Simulation summary

DFT (r2SCAN) run on Gd2IrO5 (P-1) finished: mass density = 8.79 g cm⁻³, energy above the convex hull of competing phases = 184 meV atom⁻¹, cohesive energy (E_coh) = 6.19 eV/atom
DFT (r2SCAN) run on Si2 W5 (P4/mbm) finished: mass density = 15.63 g cm⁻³, energy above the convex hull of competing phases = 135 meV atom⁻¹, cohesive energy (E_coh) = 7.03 eV/atom, DOS(E_F) = 0.62 per eV per atom